Simulation summary

The (1 0 0) facet of Co-Cu-Al compound CoCu4Al5 (space group C2/m, no. 12) (10.0 Å film) was studied in r²SCAN+rVV10 (remark: doubtful: it includes the strain energy of another functional's geometry), where its surface energy per unit area equals 2.02 J/m^2.
The (010) surface of BaAg2Te2 (space group Pnma) (4.6 Å film) was studied in mBEEF, where its electron affinity equals 3.06 eV.
Within PBEsol, Cu substituting for Ni in Ir-Ni compound IrNi (space group R-3m, no. 166) (1 in 16) is found to have a mean density of states in a window of roughly ±0.4 eV centred on E_F of 1.494 states/eV per atom.
Within HSE06, the (1 1 0) facet of Sr-Zn-In compound Sr4ZnIn (space group P4/mmm, no. 123) (11.2 Å film) is found to have a mean density of states in a window of roughly ±0.2 eV centred on E_F of 0.680 states/eV per atom.
The (1 0 0) facet of PdZrSb2 (palladium zirconium antimonide) (space group P4/nmm, no. 129) (8.5 Å film) was studied in HSE12s+SOC, where its mean density of states in a window of roughly ±0.2 eV centred on E_F equals 0.517 states/eV per atom.
Within vdW-DF2, elpasolite K2NaCuF6 (remark: not the ground state) is found to have a Voigt–Reuss–Hill shear modulus of 26.99 GPa, a VRH Young's modulus of 68.16 GPa, a C11 of 96.29 GPa, a C12 of 23.70 GPa, a C44 of 22.10 GPa and a max. atomic spin moment m_s of 1.062 μ_B.
Within GFN1-xTB (tight binding), O substituting for S (next to 2 Mo and 1 W) in W2TiMoS8 (tungsten titanium molybdenum sulfide) (space group Pmm2, no. 25) (1 in 32) is found to have a mean density of states in a window of roughly ±0.4 eV centred on E_F of 0.376 states/eV per atom.
A neutral Hf vacancy in HfFe5 (space group F-43m) (24-atom cell, Fe-rich) was studied in r²SCAN+rVV10 (remark: doubtful: it includes the strain energy of another functional's geometry), where its formation energy E_f equals 4.86 eV.
A (001)-oriented film of Mn-Al compound Mn4Al3 (about 10 Å thick ({100} on the underlying cubic axes), with Ga for the outermost Al) was studied in PBEsol, where its mean density of states in a window of roughly ±0.2 eV centred on E_F equals 1.019 states/eV per atom, its spin polarisation near the Fermi level equals 22.83 % and its max. atomic spin moment m_s equals 0.998 μ_B.
Within LDA (VWN), the (1 1 0) facet of Ca2BiAs (calcium bismuth arsenide) (space group P4/mmm, no. 123) (12.5 Å film) (remark: doubtful: it includes the strain energy of another functional's geometry) is found to have a surface energy per unit area of 0.63 J/m^2.
Within SOGGA, the (0 0 1) facet of Rh-Sn compound Rh2Sn (space group Pnma, no. 62) (8.0 Å film) (remark: doubtful: it includes the strain energy of another functional's geometry) is found to have a surface energy per unit area of 1.97 J/m^2.
Within AM05, W substituting for Ta (site 1 of 2) in ZrTa3C4 (space group C2/m) (16.7% W) is found to have a mean density of states in a window of roughly ±0.4 eV centred on E_F of 0.321 states/eV per atom.
Ga substituting for Al (next to 3 Ag and 9 Al) in Ag-Al compound AgAl (space group R-3m, no. 166) (1 in 16) was studied in LDA (remark: doubtful: it includes the strain energy of another functional's geometry), where its substitutional energy equals 0.12 eV.
The (1 0 0) facet of BaMgSnAs2 (barium magnesium tin arsenide) (space group Cmc21, no. 36) (4.5 Å film) was studied in r²SCAN, where its electron affinity equals 1.92 eV.
Br substituting for Se in Sc2SeS (space group P63/mmc) (1 in 8) was studied in PBEsol, where its mean density of states in a window of roughly ±0.4 eV centred on E_F equals 0.409 states/eV per atom.
Within HSE06, the (1 0 0) facet of Zr-Pt-Cu compound Zr4PtCu (space group I422, no. 97) (6.6 Å film) (remark: doubtful: it includes the strain energy of another functional's geometry) is found to have a surface energy per unit area of 1.85 J/m^2.